Simulation summary

[PET-OMat-S+D3(BJ) (machine-learned potential)] trigonal WMoS₃Te (P3m1), In at the W position, 1 in 4: substitution energy = 3.92 eV
[PET-OMat-S (machine-learned potential)] cubic Laves phase HfZn₂, Mn at the Hf position, 1 in 8: substitution energy = 0.85 eV
[LDA] trigonal ordered Cd₀.₅Zn₀.₅S (P3m1), Se at the S position (next to 1 Cd and 3 Zn), 1 in 18 (remark: doubtful: it includes the strain energy of another functional's geometry): substitution energy = 0.35 eV
[vdW-DF-cx] YScAlN3 (P3m1), S substituting for N (next to 3 Al and 3 Sc), 1 in 12 (remark: doubtful: it includes the strain energy of another functional's geometry): substitution energy = 1.26 eV
[PBEsol] Sc₂Se₂Te, As at the Te position in a sheet, 1 in 7: substitution energy = 0.85 eV
[rVV10] monoclinic W₂Mo₂SSe₇ (Pm), As at the Se position (site 5 of 7), 1 in 14 (remark: doubtful: it includes the strain energy of another functional's geometry): substitution energy = 1.37 eV
[PET-MAD-S 1.6 (machine-learned potential)] HfTiNi2Sn2 (Pmn21), In substituting for Sn (next to 4 Hf, 4 Ni and 2 Ti), 1 in 8: substitution energy = 0.71 eV
[PBEsol] rhombohedral TaNbMoP₃ (R3), As at the P position, 1 in 12: substitution energy = 0.91 eV
[LDA] Zr2N (P42/mnm), O substituting for N, 1 in 8 (remark: doubtful: it includes the strain energy of another functional's geometry): substitution energy = -1.53 eV
[PBEsol] L10 NiPt (P4/mmm), Au at the Pt position, 1 in 16: substitution energy = 0.45 eV
[PBEsol] hexagonal LiMg₇ (P6̄m2), Cu at the Mg position (site 3 of 3), under +0.5% of biaxial strain in the (0001) plane, 1 in 21: substitution energy = 0.40 eV
[MACE-MPA-0 (machine-learned potential)] trigonal SnPtSe₄ (P3̄m1), Sb at the Sn position, 1 in 4 (remark: doubtful: it includes the strain energy of another functional's geometry): substitution energy = 0.58 eV